With HSE06-D3(BJ)//r2SCAN+rVV10 with a CCSD(T) cluster correction, we obtain for the etch step ClF(g) → Cl (on the site's own Si) + F (on the site's own Si), with the surface's Si-Si (the named bond) and Si-F parted, and Si-F formed (the first reaction of ClF near the Si-Si back bond of (*Si)3SiF) on Si(111) with a full layer of F, one on each top Si atom (1.15 nm² supercell) (remark: r2SCAN+rVV10 missed its lab check on barriers; another bond may react more easily) an activation barrier relative to the adsorbed state of 0.92 eV, a transition-state energy relative to the separated reactants of 0.84 eV, an activation barrier in the reverse direction of 4.70 eV and an overall activation energy, taken as the largest climb from any state to a later one of 0.92 eV.
With DFT-PBEsol, we obtain for an NbOI2-type monolayer of NbOCl2 (at +4% strain along the halogen-bridged axis with the other axis held, relaxed from a polar start) (remark: the same calculation in r2SCAN+rVV10 missed its lab check) a polar metal displacement dM along the metal–oxygen chain of 0.112 Å.
Calculations on an In atom (with a share of the trapped electrons; neighbours O at 2.10, 2.16, 2.24 and 2.61 Å; H at 2.42 Å; nearest metal Zn at 2.63 Å; 1.6 Å from the defect) at an O vacancy with one H 2.0 Å away (charge -1; as H on metal; the missing O was bonded to 1 In and 3 Zn; the metals nearest to the vacant site are In at 1.6 Å, Zn at 1.9 Å, Zn at 2.1 Å, Zn at 2.6 Å and Zn at 3.3 Å) in amorphous InZnO_x (In/Zn = 1/1) with LAK ΔSCF on r2SCAN geometries (remark: not checked against measurements; a learned potential made the glass; it may ionize in a larger cell; metals trap two of the electrons, and in HSE06 such forms are almost never as stable as charge +1; without the cell's charged background, about 0.2 eV higher per unit of positive charge) yield an In 3d XPS binding energy shift vs. the mean over In atoms in the defect-free film of -0.62 eV.
Calculations on a Zn atom (bonded to 4 O at 1.94 to 2.06 Å) in amorphous In-Ga-Zn oxide (In:Ga:Zn = 1:3:2) (defect-free, quenched sample 8) with HSE06 on r2SCAN geometries (remark: such values missed their lab check; a learned potential made the glass) yield a ⁶⁷Zn quadrupolar coupling constant C_Q of -19.1 MHz.
Calculations on the reaction O-InMe2* + H2O2 → O-InMe(OMe)* + H2O (oxidant's insertion; following O-H* + InMe3 → O-InMe2* + CH4; the grafted In is bonded to one O and one OH of the surface) on α-cristobalite SiO2(101) at a hydroxyl coverage of 4.9 nm⁻² (one OH per silanol Si) (cell area 1.63 nm²) with HSE06-D3(BJ)//r2SCAN+rVV10 with a CCSD(T) cluster correction (remark: not checked against measurements; a higher saddle may lie on the way; other bonds change too) yield an energy barrier relative to the adsorbed reactants of 1.37 eV, a transition-state energy relative to the separated reactants of 0.53 eV and a backward barrier from an intermediate of 4.93 eV.
With PBE0-D3(BJ) on r2SCAN+rVV10 geometries, we obtain for the reaction Hf-O + HBr → Hf-Br + H-O of one molecule with one Hf-O bond in glassy HfSiO4 (for one representative 2.17 Å Hf–O bond, attacked Hf coordinated by 6 O, leaving O by 3 Hf, at 104° and 121° to the breaking bond) (remark: a learned potential made the glass; the molecule falls apart with no barrier) a theoretical zone-centre energy gap of the cell at the product geometry of 6.16 eV.
Calculations on a Zn atom (bonded to 4 O at 1.91 to 2.07 Å) in amorphous 1:3:6 indium-gallium-zinc oxide (pristine structure from quench run 6) with HSE06 on r2SCAN geometries (remark: such values missed their lab check; a learned potential made the glass) yield a ⁶⁷Zn quadrupolar coupling constant C_Q of 30.9 MHz.
With r2SCAN-D4/SMD//B3LYP-D4 with no outer waters and a literature proton hydration energy, we obtain for the aqueous equilibrium [MoO(OH)3(H2O)] + HSO4⁻ + H⁺ ⇌ [MoO(SO4)(OH)(H2O)3] (ligand, in any protonation state: sulfate) (remark: not checked against measurements, and ωB97M-V/SMD's mean absolute error on binding constants is 9.3 log units) a log K at 25 °C of 0.8.
Calculations on Ni(dmap)2 adsorbed on Ni/Si-terminated NiSi(111) precovered with 2.6 H per nm² (1.54 nm² cell, dmap: 1-dimethylamino-2-propoxide) with r2SCAN+rVV10//rev-vdW-DF2 (remark: the same calculation in rev-vdW-DF2 missed its lab check on clean surfaces) yield a binding energy to the surface (negative if bound) of -4.28 eV.
Calculations on the band of the twist of CH2 bonded to C and O (3 modes per cell) at the reacting site after the step O-H* + Si(OEt)4 → O-Si(OEt)3* + EtOH on amorphous InGaZnO4 surface with 6.9 OH groups per nm² (1.2 nm² surface cell) with DFT-PBEsol (remark: not checked against measurements; one small patch, and a learned potential made the glass; the product may have lower forms; rough, from few k-points) yield an IR intensity per cell summed over both in-plane directions of 22 km/mol.
With r2SCAN+rVV10 on rev-vdW-DF2 geometries, we obtain for an ordered monolayer of the carboxylic acid C19H38O2 (R-COOH → RCOO* + H*, R = octadecyl, H* on a surface anion) on bare RuO2(110) (5.1 molecules per nm², 2 per cell) (remark: not checked against measurements; r2SCAN+rVV10's magnetism here may be an artefact; not every molecule is bonded to the surface; protons moved, so the layer isn't quite the equation's product; without spin, though the layer may be magnetic) a reaction energy per molecule relative to the uncoated surface and gas-phase molecules (negative = favorable) of -3.35 eV.
Calculations on La_i diffusion in indium phosphide (InP) (path: the lowest for long-range travel, charge +3) with DFT-r2SCAN (remark: a rival form or path lies close; this method missed its lab check) yield a lowest principal value of the elastic dipole difference, saddle point minus orientation-averaged ground state (positive = expansive) of -5.0 eV, a ΔP2 (ΔP1 ≤ ΔP2 ≤ ΔP3), principal values of the saddle-point elastic dipole minus the orientation-averaged ground-state dipole, positive = expansive of -2.3 eV and a maximum eigenvalue of the elastic dipole difference P_saddle − ⟨Pgs⟩, with ⟨ ⟩ the average over orientations (positive = expansive) of -0.4 eV.